| formula | symmetry | system | theory | remark | result |
|---|---|---|---|---|---|
| zinc blende AlN with Nd on 16.7% of the cation sites | - | stress-free, one quasi-random Al40Nd8N48 cell | r2SCAN+rVV10 | not checked against measurements | E − E_wz 64.6 meV per formula unit |
| amorphous InGaZnO_x (In/Ga/Zn molar ratio 5/1/6) | - | Zn atom (bonded to 4 O at 1.91 to 2.10 Å), defect-free, quenched sample 4 | HSE06 on r2SCAN geometries | such values missed their lab check; a learned potential made the glass | electric quadrupole interaction constant C_Q(⁶⁷Zn) -23.0 MHz |
| I-loss channel forming CH₂⁻ in DEA to gaseous CH₂I | - | - | B2GP-PLYP-D3(BJ)//ωB97X-D3(BJ) | not checked against measurements | 0 K thermochemical threshold energy 2.18 eV |
| H₃PO₄-mediated aqueous Si–O bond hydrolysis in the Si(NH₂)₂(OH)-OSiH₃ cluster model of SiO_xN_y | - | 3 further explicit waters, etchant at 1 mol/L, associative path | PBE0-D3(BJ)/SMD//B3LYP-D4 | this method missed its lab check; probably overstates the barrier, as another protonated group would leave first | effective activation Gibbs energy at 25 °C (maximum rise above the lowest preceding minimum, reactants included) 57.6 kJ/mol; per-bond log10 TST rate (rate in s⁻¹) for 1 M etchant at T = 25 °C 2.7 |
| polar orthorhombic (Pca21) ZrO₂ with Cd on 3.12% of the cation sites and compensating vacancies on 1.56% of the O sites | - | stress-free, one quasi-random Zr31CdO63 cell, uniform polarization reversal with oxygen crossing the cation planes, through Pbcm | r²SCAN | the same calculation in r2SCAN+rVV10 missed its lab check; real films switch at far lower fields | theoretical intrinsic coercivity from the steepest slope of the polarization-reversal path, forward 15.2 MV/cm; intrinsic E_c from the steepest slope of the path (backward) 15.2 MV/cm |
| H interstitial at the interface of coherently strained Si₀.₇₅Ge₀.₂₅ on Si(001) | - | 1.3 Å into the Si from interface 1, bonded to 2 Si at charge +1, bonded to 1 Si at charge -1 | HISS | one site in one model; the same calculation in HSE06 missed its lab check | effective correlation energy U_eff at charge state 0 -0.26 eV |
| amorphous form of In₂O₃ | - | O atom (bonded to 4 In; 3.91 Å from the defect) at interstitial H (charge +1; as a hydroxyl; nearest metals In at 2.6 Å, In at 2.6 Å, In at 2.9 Å, In at 3.0 Å and In at 3.2 Å) | r²SCAN | such values missed their lab check; a learned potential made the glass; the sign means little, as η is near 1 | nuclear quadrupole coupling constant C_Q of ¹⁷O -1.52 MHz; electric field gradient asymmetry parameter 0.91 |
| clean (0001) face of Al₂O₃ in the alpha phase | - | surface Al atom (bonded to 3 O, and to N of the adsorbate; 0.3 Å above the adsorbate-free surface's top heavy atom; one of 3 alike) beside intact adsorbed Zr(NMe2)4, coverage 0.73 per nm² | HSE06 ΔSCF on r2SCAN+rVV10 geometries | its lab check passed, but had no case like this | Al 2p3/2 BE shift from the substrate signal -0.59 eV |
| germanium-doped R3m InGaZnO₄ with a dopant concentration of 1.4×10²¹ cm⁻³ (11.1% of the zinc sites) | - | crystal with Ga and Zn in separate layers, periodic array of neutral dopants, at the undoped r2SCAN lattice, no spin-orbit coupling | r²SCAN | not checked against measurements | Fermi level position above the conduction band edge of the undoped host in the rigid-band approximation (RBA) at the same electron count 1.875 eV; density of states at the Fermi energy for a rigid-band model of the pristine host with equal electron density 3.1e+21 per eV per cm³ |
| SiO₂ (amorphous, surface OH: 4.1 nm⁻²) | - | band of the rock of CH3 bonded to N (mixed with the antisymmetric deformation of CH3 bonded to N; the highest in wavenumber of 4 such; one mode per cell) at the reacting site after the step O-H* + O-Hf(C5H5)(NMe2)2* → (O)2Hf(C5H5)(NMe2)* + HNMe2 (earlier: HfCp(NMe2)3 binds at O-H and loses NMe2 as HNMe2), 1.5 nm² cell | r2SCAN+rVV10 | such values missed their lab check in r2SCAN+rVV10; one small patch, and a learned potential made the glass; the product may have lower forms | harmonic vibrational wavenumber ν̃ 1261 1/cm |
| Hf precursor TDMAH adsorbed on a bare (0001)-oriented Ti substrate | - | coverage 0.84 per nm², reacted: split into HfC8H23N4 (on Ti) and H (on Ti), 3 C-H bonds opened and 2 Hf-H bonds formed | r2SCAN+rVV10 | this method missed its lab check; the slab's magnetism is unchecked; the slab's magnetism is probably much exaggerated; other products may be lower | reactive adsorption energy relative to the gas-phase molecule (negative = exothermic) -6.46 eV |
| cubic BAs | F-43m | Ta on B's site | HSE | spin-orbit coupling matters here, and is left out; less sure for a partly filled d or f shell; a charge may not be stable | trap level E_t − E_v (1+/2+) 0.17 eV; trap depth E_c − E_t (1+/2+) 1.66 eV; trap level E_t − E_v (2−/1−) 1.70 eV; trap depth E_c − E_t (2−/1−) 0.13 eV |
| gaseous PH2(SiMe3)⁺ | - | doublet, cation of: (trimethylsilyl)phosphine | ωB97X-D3(BJ) | - | ZPE 3.500 eV |
| HNMe2 adsorbed on TiN(111), with a full layer of O in the places of the next N, and H on one O in three | - | coverage 1.08 per nm², intact | r2SCAN+rVV10 | an idealized termination; at best metastable, as a reacted form is lower in r2SCAN+rVV10 | minimum N-H distance between adsorbate N and surface H 1.31 Å; shortest donor-H-to-acceptor distance in O-H···N hydrogen bonds from the surface 1.31 Å; largest change in C-N bond length on adsorption 0.017 Å |
| AbA BcB CaC AbA BcB CaC AbA BcB-stacked 8-layer MoSe₂ | - | sites lettered from the bottom, anions in capitals | r2SCAN+rVV10 | not checked against measurements | average electrostatic potential at the atoms of layer 8 relative to those of layer 7 (layers numbered from the bottom) -55.4 mV; net electron transfer from layer 7 to the overlying layer 8 1.55 ×10¹² cm⁻² |
| Mo(N(CH3)2)3 adsorbed on Si-terminated hexagonal MoSi2(10-11) | - | - | optB88-vdW//rev-vdW-DF2 | the same calculation in rev-vdW-DF2 missed its lab check | energy of formation from Mo(s), CH₄(g), NH₃(g) and H₂(g) 4.19 eV |